Simulation summary

Compound & Space group & System & Functional & Work function [eV] \\
\hline
Ru3Os & P63/mmc & (10-10) surface & r2SCAN & 4.8 \\
CrAu$_{4}$ & No. 87 & (110) facet & r2SCAN & 4.9 \\
Ca$_{2}$GaSnN & No. 11 & (001) facet & r2SCAN+rVV10 & 2.8 \\
MgRuGe & P4/nmm & (001) surface & r2SCAN+rVV10 & 3.2 \\
Fe$_{2}$Al & No. 164 & (11-20) facet & r2SCAN & 4.7 \\
Sc$_{2}$FeSi$_{2}$ & No. 12 & (001) facet, spin-restricted & PBEsol & 3.6 \\
Sc$_{3}$CuAl$_{3}$Si$_{2}$ & No. 189 & (10-10) facet & r2SCAN & 3.3 \\
Gd$_{3}$Pd$_{4}$Si$_{4}$ & No. 71 & (114) facet & r2SCAN+rVV10 & 4.0 \\
Al$_{7}$Ti$_{8}$NbN$_{16}$ & No. 2 & (132) facet & r2SCAN & 2.6 \\
WCoSi & No. 62 & (013) facet & r2SCAN & 4.6 \\
Tb5SiSe5 & C2/m & (010) surface & r2SCAN+rVV10 & 3.5 \\
Bi2AsTe & R-3m & (10-17) surface & r2SCAN+rVV10 & 4.1 \\
Fe$_{2}$NiGa & No. 216 & (110) facet & r2SCAN & 4.8 \\
Hf$_{2}$MoIn & No. 225 & (210) facet & r2SCAN & 4.0 \\
HfNbB$_{3}$ & No. 63 & (010) facet & r2SCAN & 4.0 \\
Ag$_{8}$Se & No. 139 & (101) facet & r2SCAN & 4.8 \\